Calculated properties

formula  symmetry  case  functional  remark  Seebeck coefficient at room temperature and a carrier concentration of 1e+18 cm⁻³ [μV K⁻¹]  Seebeck coefficient at room temperature and a carrier concentration of 1e+19 cm⁻³ [μV K⁻¹]  Seebeck coefficient at room temperature and a carrier concentration of 1e+20 cm⁻³ [μV K⁻¹]  Seebeck coefficient at room temperature and a carrier concentration of 1e+21 cm⁻³ [μV K⁻¹]
Ta3S5  P1  electrons  r2SCAN+SOC  The undoped crystal's own electrons and holes change the coefficient by 10 μV/K or more up to 10²⁰ per cm³ at 300 K, up to 10²¹ at 600 K and up to 10²¹ at 900 K, and the second set's often at heavier doping and lower temperature too. Those values, of which some even have their sign reversed, hang on the overlap, and on giving electrons and holes the same relaxation time. r2SCAN can close a real gap. HSE06 gives these bands no gap  5  -3  -57  -36